Calculated properties

* α-AlF₃(011̄2) with one extra AlF₃ formula unit, ligand transfer F* + Zn(acac)2 → acac* + ZnF(acac), which hands acac to the added Al atom (originally bonded to 5 F), 1.92 nm^2 surface supercell: r²SCAN+rVV10 (remark: the saddle covers only part of the step) O-Al separation at the saddle point (bond formed in the reaction) 2.49 angstrom, Zn-F separation at the saddle point (bond formed in the reaction) 2.82 angstrom, Zn-O distance at the transition state, a bond that the reaction breaks, shorter of two 1.93 angstrom, r‡(Zn-O), longer of two cleaved bonds 1.98 angstrom, r(F-Al) at the TS, bond broken 1.64 angstrom, lower bound for the TS imaginary mode (magnitude) 63 1/cm